At the r2SCAN, quasi-harmonic to first order level, monoclinic NiP₂ shows a mean linear thermal expansion at 300 K by r2SCAN of 4.1 10⁻⁶/K, a mean linear thermal expansion from 300 to 1000 K by r2SCAN of 5.0 10⁻⁶/K, a mean Grüneisen parameter at 300 K by r2SCAN of 0.52 and a thermal pressure coefficient at 300 K by r2SCAN of 1.21 MPa/K. According to r2SCAN, quasi-harmonic to first order, ThS₂ (Fm-3m, No. 225) has a mean linear thermal expansion at 300 K by r2SCAN of 9.5 10⁻⁶/K, a mean linear thermal expansion from 300 to 1000 K by r2SCAN of 10.0 10⁻⁶/K and a mean Grüneisen parameter at 300 K by r2SCAN of 1.72. At the r2SCAN, quasi-harmonic to first order level, Th₃Si₂ (P4/mbm, No. 127) shows a mean linear thermal expansion at 300 K by r2SCAN of 8.0 10⁻⁶/K, a mean linear thermal expansion from 300 to 1000 K by r2SCAN of 8.6 10⁻⁶/K and a mean Grüneisen parameter at 300 K by r2SCAN of 1.41. At the r2SCAN, quasi-harmonic to first order level, MnHoO₃ (Pnma, No. 62) shows a mean linear thermal expansion at 300 K by r2SCAN of 8.5 10⁻⁶/K, a mean linear thermal expansion from 300 to 1000 K by r2SCAN of 9.6 10⁻⁶/K, a mean Grüneisen parameter at 300 K by r2SCAN of 1.50 and a thermal pressure coefficient at 300 K by r2SCAN of 4.38 MPa/K. At the r2SCAN, quasi-harmonic to first order level, Be₈Sc₃P₈ (P-3m1, No. 164) shows a mean linear thermal expansion at 300 K by r2SCAN of 8.7 10⁻⁶/K, a mean linear thermal expansion from 300 to 1000 K by r2SCAN of 10.6 10⁻⁶/K, a mean Grüneisen parameter at 300 K by r2SCAN of 1.10 and a thermal pressure coefficient at 300 K by r2SCAN of 2.45 MPa/K. At the r2SCAN, quasi-harmonic to first order level, BaCu2S2 (I4/mmm) shows a mean linear thermal expansion at 300 K by r2SCAN of 24.3 10⁻⁶/K, a mean Grüneisen parameter at 300 K by r2SCAN of 2.50 and a thermal pressure coefficient at 300 K by r2SCAN of 5.14 MPa/K. At the r2SCAN, quasi-harmonic to first order level, MgTb₂BaO₅ (Pnma, No. 62) shows a mean linear thermal expansion at 300 K by r2SCAN of 10.2 10⁻⁶/K, a mean linear thermal expansion from 300 to 1000 K by r2SCAN of 11.4 10⁻⁶/K, a mean Grüneisen parameter at 300 K by r2SCAN of 1.67 and a thermal pressure coefficient at 300 K by r2SCAN of 4.05 MPa/K. According to r2SCAN, quasi-harmonic to first order, PbHgSr (P6₃mc, No. 186) has a mean linear thermal expansion at 300 K by r2SCAN of 25.5 10⁻⁶/K and a mean Grüneisen parameter at 300 K by r2SCAN of 1.99. At the r2SCAN, quasi-harmonic to first order level, Al₉Co₃Y₂ (Cmcm, No. 63) shows a mean linear thermal expansion at 300 K by r2SCAN of 10.0 10⁻⁶/K, a mean linear thermal expansion from 300 to 1000 K by r2SCAN of 10.9 10⁻⁶/K, a mean Grüneisen parameter at 300 K by r2SCAN of 1.46 and a thermal pressure coefficient at 300 K by r2SCAN of 3.47 MPa/K. At the r2SCAN+rVV10, quasi-harmonic to first order level, zinc-blende ZnSe (F-43m) shows a mean linear thermal expansion at 300 K by r2SCAN of 7.2 10⁻⁶/K, a mean linear thermal expansion from 300 to 1000 K by r2SCAN of 7.7 10⁻⁶/K, a mean Grüneisen parameter at 300 K by r2SCAN of 0.83 and a thermal pressure coefficient at 300 K by r2SCAN of 1.45 MPa/K. Experimentally, it has a linear thermal expansion coefficient of 7.1 10⁻⁶/K (300 K) and a Grüneisen parameter of 0.75 (high-temperature value, thermal expansion). At the r2SCAN, quasi-harmonic to first order level, Ir₅Tm₂B₄ (Fmmm, No. 69) shows a mean linear thermal expansion at 300 K by r2SCAN of 6.9 10⁻⁶/K, a mean linear thermal expansion from 300 to 1000 K by r2SCAN of 7.6 10⁻⁶/K, a mean Grüneisen parameter at 300 K by r2SCAN of 1.85 and a thermal pressure coefficient at 300 K by r2SCAN of 4.75 MPa/K.